Simulation summary

At the LDA level, TiMoNi intermetallic [I4mm] shows a volume of 13.3 A^3/atom.